{"compound": "GeLa₅S₄", "space_group": "I4/m", "method": "r²SCAN+rVV10", "bulk modulus [GPa]": 79}
{"compound": "Pd₂Si₂Y", "space_group": "I4/mmm", "method": "DFT-r2SCAN", "bulk modulus [GPa]": 142}